compound, case, functional, remark, ground-state Bader charge of C [e], "Bader charge on core-ionised C, counting the hole's positive charge [e]", "ΔN_Bader of the adsorbate (core-hole state minus ground state, overestimates charge transfer)"
"dried amorphous SiO2 surface with strained, exposed Si and a free OH density of 1.4 nm⁻²", "C atom (in C2H5S; bonded to 2 H, C and S) of reacted EtSH (split into C2H5S (on Si) and H (on O)), coverage 0.69 per nm²", r2SCAN on r2SCAN+rVV10 geometries, "one small patch, and a learned potential made the glass; the surface is metastable, as it has a lower form; other products may be lower", -0.03, -1.04, 0.15